Q: What does ωB97M-V/SMD//B3LYP-D4 give for the first transition state in the aqueous cleavage of the Ta-N bond of TaO(OH)2-NHTaO(OH)2 (a cluster model of the oxidised surface of a nitride of Ta) by HO2⁻ (keeping its O-O bond) (3 further explicit waters, etchant at 1 mol/L, a path on which the metal first binds the new group; at this point: Ta-O forms and H transfer)?
A: The WBI of the Ta–N bond to the leaving group is 0.32, the intrinsic atomic orbital (IAO) charge on the Ta center is 1.92 e, the IAO partial charge of the leaving nitrogen atom is -1.01 e and the WBI of the forming Ta–O bond is 0.04.